DFT results

KBiPd2O4 (P4/mmm) by r2SCAN+rVV10 → G-modulus 54 GPa, tensile modulus 137 GPa
BaPbBr4 (Pmn2_1) by r2SCAN+rVV10 → mean atomic volume 32.2 Å³ per atom